At the RPBE level, the oxygen–vacancy complex (Oᵢ–V_{Si}) in Ni₂Si (dinickel silicide) (Pnma, orthorhombic) (remark: not checked against measurements) shows a defect formation energy relative to the lowest-energy O site at the Ni-rich limit where a native defect becomes spontaneous of 0.00 eV, a defect formation energy relative to the lowest-energy O site at the Si-rich limit where a native defect becomes spontaneous of 2.71 eV and a ΔEf relative to the most stable O site (midpoint chemical potentials) of 1.17 eV. According to RPBE, the oxygen–vacancy complex (Oᵢ–V_{Sc}) in AlSc (Pm3̄m, cubic) (remark: not checked against measurements) has a defect formation energy relative to the lowest-energy O site at the Sc-rich limit where a native defect becomes spontaneous of 1.11 eV, a defect formation energy relative to the lowest-energy O site at the Al-rich limit where a native defect becomes spontaneous of 0.09 eV and a ΔEf relative to the most stable O site (midpoint chemical potentials) of 0.51 eV. According to PBEsol, the oxygen–vacancy complex (Oᵢ–V_{Al}) in Al₃Zr (zirconium trialuminide) (Pm3̄m, cubic) (remark: not checked against measurements; probably only metastable against splitting into two defects) has a defect formation energy relative to the lowest-energy O site at the Al-rich limit where a native defect becomes spontaneous of 1.38 eV, a defect formation energy relative to the lowest-energy O site at the Zr-rich limit where a native defect becomes spontaneous of 0.57 eV and a ΔEf relative to the most stable O site (midpoint chemical potentials) of 0.79 eV.